1. V2Mo8Ge3Si3 [C2]: r2SCAN+rVV10 (remark: doubtful: it includes the strain energy of another functional's geometry) enthalpy of formation -0.34 eV atom⁻¹
2. RbGeCl3 [P21/m]: PET-OMAD-S (machine-learned potential) enthalpy of formation -1.35 eV atom⁻¹
3. low cristobalite (SiO2): PW91 (remark: doubtful: it includes the strain energy of another functional's geometry) enthalpy of formation -2.88 eV atom⁻¹ [observed: formation enthalpy = -904.55 kJ/mol, or -3.125 eV/atom (low cristobalite (α), 298 K)]
4. WMoIrCoCu4 [Amm2]: MS2 (remark: doubtful: it includes the strain energy of another functional's geometry) enthalpy of formation 0.22 eV atom⁻¹
5. ScHfSi [P63/mmc]: DFT (PBEsol) enthalpy of formation -0.56 eV atom⁻¹
6. delta′-NbN [P63/mmc]: DFT (PBEsol) enthalpy of formation -1.36 eV atom⁻¹ [observed: NbN (phase not stated): formation enthalpy = -56.2 kcal/mol, or -1.22 eV/atom (298 K)]
7. LiGd3Ag4 [Im-3m]: PET-OMat-S (machine-learned potential) enthalpy of formation -0.24 eV atom⁻¹
8. ZrSnSTe3, free-standing 2D crystal: SevenNet-l3i5 (machine-learned potential) enthalpy of formation -0.61 eV atom⁻¹
9. GeCrTe3 [R-3]: r2SCAN+rVV10 (remark: doubtful: it includes the strain energy of another functional's geometry) enthalpy of formation -0.30 eV atom⁻¹
10. 3R-MoS2 [R3m]: PET-OMat-S+D3(BJ) (machine-learned potential) enthalpy of formation -1.01 eV atom⁻¹ [observed: MoS2 (P63/mmc): formation enthalpy = -275.31 kJ/mol (298 K)]
11. CsHgSbSe3 [Cmc21]: PET-OMat-S (machine-learned potential) enthalpy of formation -0.53 eV atom⁻¹
12. AlGa3P3As [Amm2]: DFT (PBEsol) enthalpy of formation -0.42 eV atom⁻¹
13. InGaPSb [R3m]: DFT (PBEsol) enthalpy of formation -0.05 eV atom⁻¹
14. Cs4NaLiCo2F12 [R3m]: DFT (PBEsol) enthalpy of formation -2.45 eV atom⁻¹
15. GeSi2 [P3m1]: r2SCAN meta-GGA enthalpy of formation 0.01 eV atom⁻¹
16. W2Se3S [Cm]: DFT-LDA (remark: doubtful: it includes the strain energy of another functional's geometry) enthalpy of formation -0.70 eV atom⁻¹
17. NbSSe [P63mc], sheet, 1 layer: PBE+D3(BJ) enthalpy of formation -0.91 eV atom⁻¹
18. Ta2VC3 [Immm]: DFT (PBE) (remark: doubtful: it includes the strain energy of another functional's geometry) enthalpy of formation -0.56 eV atom⁻¹
19. SnGe7Si4 [P3m1]: DFT (PBEsol) enthalpy of formation 0.07 eV atom⁻¹
20. CuFeI4 [P2/m]: DFT-LDA (remark: doubtful: it includes the strain energy of another functional's geometry) enthalpy of formation -0.38 eV atom⁻¹
21. CsRb7O4 [R3m]: rVV10 (remark: doubtful: it includes the strain energy of another functional's geometry) enthalpy of formation -1.11 eV atom⁻¹
22. TiMoCoAu [P4mm]: DFT (PBE) enthalpy of formation -0.12 eV atom⁻¹
23. Al4SbAs2P [P-42m]: r2SCAN meta-GGA enthalpy of formation -0.52 eV atom⁻¹
24. SnS2 [Fd-3m]: DFT (PBEsol) enthalpy of formation -0.44 eV atom⁻¹ [observed: SnS2 (CdI2 type, P-3m1): formation enthalpy = -148 kJ/mol]
25. Co5Cu [Cm]: MACE-MPA-0 (machine-learned potential) enthalpy of formation 0.07 eV atom⁻¹
26. In2AlGaP4 [Cm]: DFT (PBE) enthalpy of formation -0.37 eV atom⁻¹
27. Cr2Tl [I4/mmm]: vdW-DF-cx (remark: doubtful: it includes the strain energy of another functional's geometry) enthalpy of formation 0.63 eV atom⁻¹
28. Co2HfSi2 [I4/mmm]: DFT (PBEsol) enthalpy of formation -0.84 eV atom⁻¹
29. LuAlGa2O6 [Cm]: MS2 (remark: doubtful: it includes the strain energy of another functional's geometry) enthalpy of formation -2.44 eV atom⁻¹
30. YSc2AlN4 [Pmmm]: PBE+D2 enthalpy of formation -1.67 eV atom⁻¹
31. Sn2GeSi [C2/m]: PET-OMAD-S (machine-learned potential) enthalpy of formation 0.10 eV atom⁻¹
32. Na3LiH4 [Pm-3m]: r2SCAN+D4 enthalpy of formation -0.32 eV atom⁻¹